First-principles data

Task: estimate the HSE06 hybrid DFT result for a N-for-P substitution in zinc-blende aluminum monophosphide (atoms exchanged with reservoirs of the pure elements) (remark: not checked against measurements).
Answer: formation energy with Fermi level in mid gap 0.28 eV, most stable charge with Fermi level in mid gap 0.00 e and formation energy with Fermi level at valence band top (charge 0) 0.28 eV

Q: What does HSE06 hybrid DFT give for a F-for-O substitution in red copper oxide in Pn-3m (atoms exchanged with reservoirs of the pure elements) (remark: not checked against measurements)?
A: The formation energy with Fermi level in mid gap is 0.71 eV, the most stable charge with Fermi level in mid gap is -1 e, the formation energy with Fermi level at valence band top (charge +1) is 0.22 eV, the formation energy with Fermi level at valence band top (charge 0) is 0.96 eV and the formation energy with Fermi level at valence band top (charge -1) is 1.73 eV.

Q: What does rev-vdW-DF2 with HSE06 band edges give for a Mn-for-Mo substitution in 2H-moly disulfide (atoms exchanged with reservoirs of the pure elements) (remark: not checked against measurements)?
A: The formation energy with Fermi level in mid gap is 1.76 eV and the most stable charge with Fermi level in mid gap is 0.00 e.

Task: estimate the HSE06 hybrid DFT result for Br on N's site in β-Si3N4 in P63/m (on the 2c site with 3 Si neighbours at a mean 1.73 Å, with the pure elements as reservoirs) (remark: not checked against measurements).
Answer: formation energy with Fermi level in mid gap 7.41 eV, most stable charge with Fermi level in mid gap 1 e, formation energy with Fermi level at valence band top (charge +2) 2.09 eV, formation energy with Fermi level at valence band top (charge +1) 4.53 eV and formation energy with Fermi level at valence band top (charge 0) 7.54 eV

Task: estimate the HSE06 hybrid DFT result for a Sn-for-Ba substitution in tetragonal perovskite barium metatitanate (atoms exchanged with reservoirs of the pure elements) (remark: the perfect host is probably unstable at 0 K; not checked against measurements).
Answer: formation energy with Fermi level in mid gap 4.57 eV, most stable charge with Fermi level in mid gap 1 e, formation energy with Fermi level at valence band top (charge +2) 1.47 eV, formation energy with Fermi level at valence band top (charge +1) 2.88 eV and formation energy with Fermi level at valence band top (charge 0) 4.60 eV

Task: estimate the r2SCAN with HSE06 band edges result for an interstitial H atom in wurtzite aluminium nitride in P63mc (atoms exchanged with reservoirs of the pure elements) (remark: not checked against measurements).
Answer: formation energy with Fermi level in mid gap 1.78 eV and most stable charge with Fermi level in mid gap 1 e

Task: estimate the r2SCAN with HSE06 band edges result for a Re-for-La substitution in hexagonal lanthanum sesquioxide (atoms exchanged with reservoirs of the pure elements) (remark: not checked against measurements).
Answer: formation energy with Fermi level in mid gap 6.84 eV and most stable charge with Fermi level in mid gap 2 e

Q: What does r2SCAN with HSE06 band edges give for a Ce-for-Al substitution in α-aluminum(III) oxide in R-3c (atoms exchanged with reservoirs of the pure elements) (remark: not checked against measurements)?
A: The formation energy with Fermi level in mid gap is 2.97 eV and the most stable charge with Fermi level in mid gap is 1 e.

Task: estimate the r2SCAN with HSE06 band edges result for W on Si's site in 4H-SiC in P63mc (on the 2a site with 4 C neighbours at a mean 1.88 Å, with the pure elements as reservoirs) (remark: not checked against measurements).
Answer: formation energy with Fermi level in mid gap 4.25 eV and most stable charge with Fermi level in mid gap 1 e

Task: estimate the HSE06 hybrid DFT result for a Ge-for-In substitution in IGZO in R3m (atoms exchanged with reservoirs of the pure elements) (remark: not checked against measurements).
Answer: formation energy with Fermi level in mid gap -0.53 eV, most stable charge with Fermi level in mid gap 1 e and formation energy with Fermi level at valence band top (charge +1) -2.05 eV

Task: estimate the HSE06 hybrid DFT result for interstitial Mg in zinc-blende GeSi in F-43m (with the pure elements as reservoirs) (remark: a lower state may be missing; not checked against measurements).
Answer: formation energy with Fermi level in mid gap 2.14 eV, most stable charge with Fermi level in mid gap 2 e, formation energy with Fermi level at valence band top (charge +2) 1.05 eV and formation energy with Fermi level at valence band top (charge +1) 1.82 eV

Q: What does r2SCAN with HSE06 band edges give for an interstitial Mg atom in cubic gallium monophosphide (atoms exchanged with reservoirs of the pure elements) (remark: a lower state may be missing; not checked against measurements)?
A: The formation energy with Fermi level in mid gap is 1.94 eV and the most stable charge with Fermi level in mid gap is 2 e.

Task: estimate the HSE06 hybrid DFT result for interstitial P in Si2ON2 in Cmc21 (with the pure elements as reservoirs) (remark: a lower state may be missing; not checked against measurements).
Answer: formation energy with Fermi level in mid gap 5.05 eV, most stable charge with Fermi level in mid gap 0.00 e, formation energy with Fermi level at valence band top (charge +3) -0.01 eV, formation energy with Fermi level at valence band top (charge +2) 0.71 eV, formation energy with Fermi level at valence band top (charge +1) 2.32 eV and formation energy with Fermi level at valence band top (charge 0) 5.05 eV

Q: What does r2SCAN with HSE06 band edges give for an interstitial Pd atom in cubic yttrium sesquioxide (atoms exchanged with reservoirs of the pure elements) (remark: a lower state may be missing; not checked against measurements)?
A: The formation energy with Fermi level in mid gap is 3.66 eV and the most stable charge with Fermi level in mid gap is 1 e.

Q: What does HSE06 hybrid DFT give for interstitial N in 2H-WSe2 in P63/mmc (with the pure elements as reservoirs) (remark: a lower state may be missing; not checked against measurements)?
A: The formation energy with Fermi level in mid gap is 2.86 eV, the most stable charge with Fermi level in mid gap is -1 e, the formation energy with Fermi level at valence band top (charge 0) is 2.91 eV and the formation energy with Fermi level at valence band top (charge -1) is 3.62 eV.

Q: What does r2SCAN+rVV10 with HSE06 band edges give for C on Se's site in wurtzite CdSe in P63mc (with the pure elements as reservoirs) (remark: not checked against measurements)?
A: The formation energy with Fermi level in mid gap is 6.37 eV and the most stable charge with Fermi level in mid gap is -1 e.